DFT results

HSE06 run on monoclinic HfO2, chromium incorporated on the hafnium sublattice (Cr_Hf), ground-state configuration in each charge state (remark: the supercell may bias an open shell's anisotropy; not checked against measurements) finished: lowest eigenvalue of the elastic dipole tensor in charge state -1, with the Fermi level at the VBM (positive for lattice expansion) = -10.1 eV, elastic dipole tensor, middle principal component, q = -1, E_F at VBM, positive if the defect expands the lattice = -3.8 eV, largest elastic dipole eigenvalue at charge -1, Fermi energy at the valence-band maximum (positive if the lattice expands) = 1.1 eV